First-principles data

We ran r2SCAN on Mg3Mn3Se4Te2 (P3m1) (remark: not the ground state) and found that its average volume per atom is 28.2 Å3/atom.